Simulation summary

Q: What does HISS give for N replacing O near the interface of an amorphous Al2O3 layer on amorphous InGaZnO4 (2.6 Å into the amorphous Al2O3 from interface 2, at a site bonded to 2 Al) (remark: one site in one model; its depth differs with its charge; the same calculation in HSE06 missed its lab check)?
A: The +1/0 trap level above the valence band edge of amorphous InGaZnO4 is 2.35 eV.